Q: What does r²SCAN give for the (001) surface of CePdIn4 (space group Cmcm) (ending in half a plane of CePdIn over In)?
A: The outward relaxation of surface Ce atoms relative to the slab center is -0.50 Å, the outward relaxation of surface Pd atoms relative to the slab center is -0.70 Å and the outward relaxation of surface In atoms relative to the slab center is -0.01 Å.

Task: estimate the r²SCAN result for the (100) surface of Ca5Si4 (space group C2/m) (ending in Ca over CaSi).
Answer: outward relaxation of surface Ca atoms relative to the slab center -0.11 Å

Task: estimate the r²SCAN result for tetragonal Sc₅SiS₄ (001) (space group I4/m) (terminated by Sc₅SiS₄ over Sc₅SiS₄).
Answer: outward relaxation of surface Sc atoms relative to the slab center -0.17 Å, outward relaxation of surface Si atoms relative to the slab center 0.26 Å and outward relaxation of surface S atoms relative to the slab center 0.07 Å

Q: What does r²SCAN give for PbFCl-type LaSF (111) (terminated by La over S)?
A: The outward relaxation of surface La atoms relative to the slab center is -0.32 Å.

Task: estimate the r²SCAN result for triclinic Ta₆S (010) (space group P1̄) (terminated by Ta over Ta and S).
Answer: outward relaxation of surface Ta atoms relative to the slab center -0.26 Å

Q: What does r²SCAN give for the (010) surface of NdP5 (space group P21/m) (ending in half a plane of NdP over P)?
A: The outward relaxation of surface Nd atoms relative to the slab center is -0.58 Å and the outward relaxation of surface P atoms relative to the slab center is 0.20 Å.

Task: estimate the r²SCAN result for tetragonal Ti₈PdZn₃ (100) (space group P4/mmm) (terminated by half a plane of Ti₄Zn₂ over Ti₄PdZn).
Answer: outward relaxation of surface Ti atoms relative to the slab center -0.20 Å and outward relaxation of surface Zn atoms relative to the slab center 0.01 Å

Task: estimate the r2SCAN+rVV10 result for monoclinic SrRhSb (001) (space group P2₁/c) (terminated by Rh over Sr).
Answer: outward relaxation of surface Rh atoms relative to the slab center -0.07 Å

Task: estimate the r²SCAN result for tetragonal La₂MgIn₈ (113) (space group P4/mmm) (terminated by 2 In over LaIn).
Answer: outward relaxation of surface In atoms relative to the slab center 0.07 Å

Task: estimate the r2SCAN+rVV10 result for the (201) surface of In2GeSe4 (space group C2/m) (ending in Se over Se and In).
Answer: outward relaxation of surface Se atoms relative to the slab center 0.00 Å

Q: What does r²SCAN give for tetragonal Ag₂CuSbS₄ (001) (space group I4̄2m) (terminated by half a plane of Ag over 2 S)?
A: The outward relaxation of surface Ag atoms relative to the slab center is -1.16 Å.

Task: estimate the r2SCAN+rVV10 result for tetragonal La₂Sb (001) (space group I4/mmm) (terminated by La over Sb).
Answer: outward relaxation of surface La atoms relative to the slab center -0.19 Å

Task: estimate the r2SCAN+rVV10 result for monoclinic HgGeSe (101) (space group P2₁/m) (terminated by Hg over Ge and Se).
Answer: outward relaxation of surface Hg atoms relative to the slab center -0.89 Å

Task: estimate the r²SCAN result for tetragonal Sr₂Mn₃Sb₂O₂ (114) (space group I4/mmm) (terminated by half a plane of Mn over SrSb).
Answer: outward relaxation of surface Mn atoms relative to the slab center -0.36 Å

Q: What does r²SCAN give for orthorhombic ScCoGe (001) (space group Pnma) (terminated by Sc over Ge)?
A: The outward relaxation of surface Sc atoms relative to the slab center is -0.24 Å.

Task: estimate the r2SCAN+rVV10 result for orthorhombic Sr₅Sn₂P₆ (010) (space group Pbam) (terminated by Sr over P).
Answer: outward relaxation of surface Sr atoms relative to the slab center -0.04 Å

Q: What does r²SCAN give for orthorhombic Zr₃GaO (130) (space group Cmcm) (terminated by Ga over Zr)?
A: The outward relaxation of surface Ga atoms relative to the slab center is 0.10 Å.

Q: What does r²SCAN give for orthorhombic Y₂Ru₄IrB₄ (111) (space group Fmmm) (terminated by half a plane of Ru over Y)?
A: The outward relaxation of surface Ru atoms relative to the slab center is -0.19 Å.

Task: estimate the r²SCAN result for B2 GdCu (100) (terminated by half a plane of Cu over Gd).
Answer: outward relaxation of surface Cu atoms relative to the slab center -0.27 Å

Q: What does r²SCAN give for trigonal Mg₄Nb₂O₉ (0001) (space group P3̄c1) (terminated by Mg over 3 O)?
A: The outward relaxation of surface Mg atoms relative to the slab center is -0.67 Å.

Task: estimate the r²SCAN result for orthorhombic Al₃O₃N (100) (space group Pnma) (terminated by half a plane of AlON over Al₂O₂, AlON and Al₂O₂).
Answer: outward relaxation of surface N atoms relative to the slab center 0.01 Å, outward relaxation of surface Al atoms relative to the slab center -0.20 Å and outward relaxation of surface O atoms relative to the slab center -0.03 Å

Q: What does r²SCAN give for tetragonal LaCr₂Si₂C (001) (space group P4/mmm) (terminated by half a plane of La over Si)?
A: The outward relaxation of surface La atoms relative to the slab center is -0.21 Å.

Task: estimate the r2SCAN+U result for K₂V₃O₈ fresnoite (100) (terminated by K over O and VO).
Answer: outward relaxation of surface K atoms relative to the slab center -1.37 Å

Task: estimate the r²SCAN result for hexagonal LaIr₃Ge₂ (112̄1) (space group P6/mmm) (terminated by half a plane of Ir over LaIr₂Ge₂).
Answer: outward relaxation of surface Ir atoms relative to the slab center -0.55 Å

Task: estimate the r²SCAN result for monoclinic Ba₂MgO₃ (001) (space group C2/c) (terminated by O over Ba).
Answer: outward relaxation of surface O atoms relative to the slab center -0.21 Å

Q: What does r2SCAN+rVV10 give for the (010) surface of Ba2SnS4 (space group P21/c) (ending in S over S)?
A: The outward relaxation of surface S atoms relative to the slab center is -0.17 Å.

Task: estimate the r²SCAN result for monoclinic Fe₇Co (001) (space group C2/m) (terminated by half a plane of Fe over Fe, Fe, Fe and Co).
Answer: outward relaxation of surface Fe atoms relative to the slab center -0.06 Å

Task: estimate the r2SCAN+rVV10 result for triclinic C₂₁H₁₃CdNO₄ (100) (space group P1̄) (terminated by H (out of C₂H) over 2 C (out of C₂H) and C₂OH).
Answer: outward relaxation of surface H atoms relative to the slab center 0.69 Å

Q: What does r²SCAN give for the (112) surface of Ho3PON4 (space group I4/mcm) (ending in half a plane of P2O2 over N)?
A: The outward relaxation of surface P atoms relative to the slab center is -0.29 Å and the outward relaxation of surface O atoms relative to the slab center is -0.31 Å.

Q: What does r²SCAN give for cubic CdPd₃O₄ (100) (space group Pm3̄n) (terminated by half a plane of CdPd₂ over PdO₄)?
A: The outward relaxation of surface Cd atoms relative to the slab center is -0.26 Å and the outward relaxation of surface Pd atoms relative to the slab center is -0.73 Å.

Task: estimate the r²SCAN result for the (100) surface of YAgSn2S4 (space group P2/m) (ending in half a plane of AgSn over 2 S).
Answer: outward relaxation of surface Ag atoms relative to the slab center -0.94 Å and outward relaxation of surface Sn atoms relative to the slab center -0.24 Å

Q: What does r²SCAN give for hexagonal YSi₂ (101̄0) (terminated by Si over Y)?
A: The outward relaxation of surface Si atoms relative to the slab center is -0.15 Å.